DFT results

Task: estimate the DFT (PBE) result for Cd2HgZn2SeS4 (Cm).
Answer: ρ 5.189 g/cm³, mean distance to the closest neighbouring atom 2.458 angstrom, lattice parameter a 13.59 angstrom, lattice parameter b 4.089 angstrom, c-axis length 10.05 angstrom and β (conventional cell) 118.9 °

Task: estimate the DFT (PBEsol) result for Ti2GeO6 (C2).
Answer: ρ 2.856 g/cm³, mean distance to the closest neighbouring atom 1.771 angstrom, lattice parameter b 5.597 angstrom, β (conventional cell) 92.42 ° and Ti–neighbour distance averaged over the 4 closest atoms 1.809 angstrom

Q: What does DFT (PBEsol) give for Nb3Ta3As2P4 (Cm, monoclinic)?
A: The ρ is 9.457 g/cm³, the mean distance to the closest neighbouring atom is 2.524 angstrom, the lattice parameter a is 11.86 angstrom, the lattice parameter b is 3.350 angstrom, the c-axis length is 10.09 angstrom and the β (conventional cell) is 106.4 °.

Task: estimate the DFT (PBEsol) result for AlLiC (F-43m, cubic).
Answer: ρ 2.607 g/cm³ and Al–neighbour distance averaged over the 4 closest atoms 2.118 angstrom

Q: What does PBE+D3(BJ) give for Sc2BiInTe6 (Pm, monoclinic)?
A: The ρ is 6.457 g/cm³, the mean distance to the closest neighbouring atom is 2.898 angstrom, the lattice parameter a is 7.196 angstrom, the lattice parameter b is 4.186 angstrom, the c-axis length is 10.35 angstrom and the β (conventional cell) is 103.4 °.

Q: What does DFT (r2SCAN) give for ordered Ba0.5Sr0.5PbO3 (Imm2, orthorhombic)?
A: The ρ is 7.929 g/cm³, the mean distance to the closest neighbouring atom is 2.254 angstrom, the lattice parameter a is 6.006 angstrom, the lattice parameter b is 8.463 angstrom, the c-axis length is 6.059 angstrom and the Ba–neighbour distance averaged over the 5 closest atoms is 2.744 angstrom.

Task: estimate the DFT (PBEsol) result for SrCaC2H4O6Cl2 (Cm).
Answer: ρ 2.728 g/cm³, mean distance to the closest neighbouring atom 1.421 angstrom, lattice parameter a 9.946 angstrom, lattice parameter b 7.377 angstrom, c-axis length 7.059 angstrom and β (conventional cell) 130.7 °

Q: What does DFT (PBEsol) give for ordered Ge1.5SnSi0.5N4 (Pm, monoclinic)?
A: The ρ is 5.290 g/cm³, the mean distance to the closest neighbouring atom is 1.836 angstrom, the lattice parameter a is 8.175 angstrom, the lattice parameter b is 3.156 angstrom, the c-axis length is 8.254 angstrom and the β (conventional cell) is 118.6 °.